DFT results

AlWC₂ (space group P6₃/mmc), (10-12) face
functional: r2SCAN
surface energy: 1.47 J/m²

Ru₄Ba₃O₁₂ (space group Im-3m), (211) face
functional: r2SCAN
surface energy: 1.00 J/m²

BiDy₃K₄Se₈ (space group R-3m), (0001) face
functional: r2SCAN
surface energy: 0.51 J/m²

RbAu (space group Fm-3m), (311) surface
functional: r2SCAN
surface energy: 0.23 J/m²

pyrochlore Ti₂Y₂O₇, (111) face
functional: r2SCAN
remark: may be polar
surface energy: 1.45 J/m²

Cu4B4TeSe7 (space group P1), (001) surface
functional: r2SCAN
surface energy: 0.28 J/m²

HfMgO₂ (space group P6₃/mmc), (10-12) face
functional: PBEsol
surface energy: 1.44 J/m²

BiErO₄ (space group P2/c), (110) face
functional: r2SCAN
surface energy: 1.07 J/m²

Pt₂GeTe (space group Pmc2₁), (010) face
functional: r²SCAN+rVV10
surface energy: 0.48 J/m²

Mg2AlB4O (space group R-3m), (01-12) surface
functional: r2SCAN
surface energy: 1.91 J/m²

RuMoP₂ (space group P6₃/mmc), (10-12) face
functional: r2SCAN
surface energy: 1.66 J/m²

BeCd₄Se₅ (space group I-4), (121) face
functional: r²SCAN+rVV10
remark: may be polar
surface energy: 0.67 J/m²